Calculated properties

1. initially clean, siloxane-terminated α-quartz SiO<sub>2</sub>(0001) surface after adsorption of 3.5 HCl molecules per nm², cell area 1.44 nm²: r2SCAN+rVV10 (remark: a rebuilt layer, which a real surface needn't reach) number of severed backbonds in the slab cell 22